{"formula": "Pd2Cu11Zn7", "sg": "I4/mmm", "xc": "r2SCAN", "net magnetization [μB per atom]": 0.00}
{"formula": "Nb12Sn3Bi", "sg": "Fm-3, no. 202", "xc": "r2SCAN", "net magnetization [μB per atom]": 0.00}
{"formula": "CdInPS", "sg": "R3m, no. 160", "xc": "r2SCAN+rVV10", "net magnetization [μB per atom]": 0.00}
{"formula": "MoBS3", "sg": "P-3m1, no. 164", "xc": "r2SCAN+rVV10", "net magnetization [μB per atom]": 0.00}